[DSH] antiferrodistortive TiSrO3, Te_Ti, substitution level 1/8: theoretical ε(lowest unoccupied) − ε(highest occupied) = 1.789 eV
[HISS] V2SrP4O14 (No. 2), Sb_P (site 1 of 2), substitution level 1/8: theoretical ε(lowest unoccupied) − ε(highest occupied) = 3.532 eV, total magnetic moment per cell = 8 Bohr magnetons, max. atomic spin moment m_s = 1.666 Bohr magnetons